{"compound": "YCoB2", "space_group": "Pnma", "system": "at 300 K", "method": "r2SCAN", "lattice thermal conductivity [W/(m K)]": 26, "isotopically pure lattice thermal conductivity [W/(m K)]": 26, "lattice thermal conductivity in 100 nm grains [W/(m K)]": 13, "lattice thermal diffusivity [mm²/s]": 9.7, "isochoric heat capacity [MJ/(m³ K)]": 2.68, "heat capacity weighted anharmonic linewidth percent of frequency": 0.62}
{"compound": "Al5O8", "space_group": "P6_3mc, hexagonal", "method": "r2SCAN", "mean phonon frequency [cm-1]": 465, "Debye temperature of the mean phonon frequency [K]": 893, "widest phonon gap [cm-1]": 34, "zero point energy [meV/atom]": 86.6, "isochoric specific heat at 298 K [J/(g K)]": 0.819}
{"compound": "RuMg2Na2H8", "space_group": "Pbam, orthorhombic", "system": "holes", "method": "HSE06+SOC", "Seebeck coefficient at 600 K (doping 1e+18 per cm³) [μV/K]": 744, "Seebeck coefficient at 600 K (doping 1e+19 per cm³) [μV/K]": 545, "Seebeck coefficient at 600 K (doping 1e+20 per cm³) [μV/K]": 347, "Seebeck coefficient at 600 K (doping 1e+21 per cm³) [μV/K]": 152}
{"compound": "CuLa3GeSe7", "space_group": "P6_3, hexagonal", "system": "at 600 K", "method": "r2SCAN+rVV10", "median free path (heat carriers) [nm]": 20, "median speed (heat carriers) [km/s]": 2.1, "median lifetime (heat carriers) [ps]": 9.8}